First-principles data

r2SCAN meta-GGA run on W2Nb2Ge3Si5 in P4mm finished: phonon-limited basal-plane resistivity at room temperature = 13.68 μΩ·cm, phonon-induced electrical resistivity in the c direction at room temperature = 42.26 μΩ·cm, λ_ep = 0.206, electronic mean free path at room temperature = 12.81 nm
r2SCAN meta-GGA run on Nb2Ta4Mo3 in P-3m1, in the Nb2W4Mo3 lattice finished: phonon-limited basal-plane resistivity at room temperature = 9.797 μΩ·cm, phonon-induced electrical resistivity in the c direction at room temperature = 11.14 μΩ·cm, λ_ep = 0.547, electronic mean free path at room temperature = 6.784 nm
r2SCAN meta-GGA run on LaAl2SiSn in P3m1 finished: phonon-limited basal-plane resistivity at room temperature = 26.72 μΩ·cm, phonon-induced electrical resistivity in the c direction at room temperature = 251.1 μΩ·cm, λ_ep = 0.512, electronic mean free path at room temperature = 5.615 nm
r2SCAN meta-GGA run on Sc3IrRh2Ga3 in P-62m finished: phonon-limited basal-plane resistivity at room temperature = 46.29 μΩ·cm, phonon-induced electrical resistivity in the c direction at room temperature = 26.91 μΩ·cm, λ_ep = 0.500, electronic mean free path at room temperature = 6.079 nm